Simulation summary

According to r²SCAN with half a core hole, an O atom (neighbours Ga at 1.87 Å (which has 4 O), Zn at 2.09 Å (3 O), In at 2.09 Å (6 O); 3.26 Å from the defect) at an O vacancy (charge 0; the missing O was bonded to 2 Ga and 1 Zn; nearest metals Ga at 2.3 Å, Zn at 2.7 Å, Ga at 3.1 Å, Ga at 3.2 Å and Zn at 3.5 Å) in amorphous InGaZnO4 (remark: such values missed their lab check; a learned potential made the glass; includes a lasting rearrangement of the glass) has an E_onset(with defect) − E_onset(without defect) for the same atom's O K-edge absorption of -0.81 eV and an O K-edge XANES centroid shift (same atom, with defect minus without) of -0.18 eV.